Computed values

formula & space group & functional & E$_f$ [eV per atom] & expt. \\
\hline
HfRbF$_5$ & No. 19 & DFT (r2SCAN) & -3.8 & - \\
ZnMgCa & No. 62 & DFT (PBEsol) & -0.2 & - \\
AgScS2 & C2 & DFT (r2SCAN) & -1.4 & - \\
Al$_3$PS$_3$ & No. 25 & optB86b-vdW & -1.0 & - \\
AgNO$_3$ (silver nitrate) & No. 15 & r2SCAN+rVV10 & -0.3 & AgNO3 (Pbca): formation enthalpy = -124 kJ/mol (298 K) \\
PbBi2O4 & Cmc21 & DFT (PBE) & -1.2 & - \\
1T-Nb2CS2 & P-3m1 & r2SCAN+D3 & -1.0 & - \\
SnTi$_2$BaO$_6$ & No. 160 & DFT (r2SCAN) & -2.9 & - \\
Bi$_5$Hg$_2$Li$_3$Na$_2$ & No. 107 & r2SCAN+rVV10 & -0.3 & - \\
AlCuY$_2$ & No. 225 & DFT (r2SCAN) & -0.3 & - \\
Zr6MoTe2 & P-62m & DFT (r2SCAN) & -0.5 & - \\
Ba$_2$PN$_3$ & No. 63 & DFT (r2SCAN) & -1.0 & - \\
OsNaCl$_6$ & No. 148 & r2SCAN+rVV10 & -1.0 & - \\
Ti$_3$H$_7$ & No. 164 & DFT (r2SCAN) & -0.4 & - \\
TiBH & No. 194 & DFT (r2SCAN) & -0.8 & - \\
PbMgAu2S4 & I-4 & r2SCAN+rVV10 & -0.3 & - \\